{"compound": "SiMe3Cl adsorbed on bare monoclinic HfO2(001)", "system": "coverage 0.95 per nm², intact", "method": "r2SCAN+rVV10", "remark": "the surface is metastable, as it has a lower form; at best metastable, as a reacted form is lower in r2SCAN+rVV10; a bond of the surface opens", "d_min(Cl_ads-Hf_surf) [Å]": 2.62, "largest Δd(Si-Cl) on adsorption [Å]": 0.109, "largest Δd(Si-C) on adsorption [Å]": -0.020}
{"compound": "Si-terminated HfSi(210) slab with Si2Cl6 adsorbed (bulk axes b < c < a)", "method": "rev-vdW-DF2", "remark": "a pose with a barely broken bond is lower; some starts fell apart, so it may be short-lived", "d_min(Cl–Hf), adsorbate Cl to surface Hf [Å]": 2.64, "shortest bond between an Si atom of the adsorbate and an Si atom of the surface [Å]": 2.38, "maximum Cl–Si bond distance in the adsorbate [Å]": 2.36, "intra-adsorbate Si–Si bond length [Å]": 2.54}